Calculated properties

HSE06 gives the Ca–B complex (Ca_{Al}–B_{Al}) in wurtzite aluminium nitride (P6_3mc, no. 186) (charge 0, spin 1/2, about Cs symmetry, nucleus: Ca with 4 N at 2.19 to 2.26 Å, part of the defect, 3.0 Å from the atom with the most spin) (remark: the isotropic part lacks core polarization) an a_iso for calcium-43 of 0.53 MHz and an anisotropic ⁴³Ca hyperfine constant b (A∥ = a + 2b) of -0.24 MHz.
r2SCAN on HSE06 geometries gives the Ca–C complex (Ca_{Al}–C_{Al}) in α-aluminium oxide (R-3c, no. 167) (charge -3, spin 1/2, about C1 symmetry, nucleus: Ca with 6 O at 2.06 to 2.40 Å and 1 C at 2.75 Å, part of the defect, 2.75 Å from the atom with the most spin) (remark: the isotropic part lacks core polarization) an a_iso for calcium-43 of 0.63 MHz and an anisotropic ⁴³Ca hyperfine constant b (A∥ = a + 2b) of -0.12 MHz.
DD-PBE0 on HSE06 geometries predicts that the Fe–Ca complex (Fe_{Ga}–Ca_{Ga}) in β-gallia (charge -1, spin 5/2, on the Ga site with 6 O at a mean 2.00 Å and the Ga site with 6 O at a mean 2.00 Å, about C1 symmetry, nucleus: Ca with 6 O at 2.16 to 2.31 Å, part of the defect, 3.08 Å from the atom with the most spin) (remark: the isotropic part lacks core polarization) has an a_iso for calcium-43 of -0.40 MHz and an anisotropic ⁴³Ca hyperfine constant b (A∥ = a + 2b) of -0.17 MHz.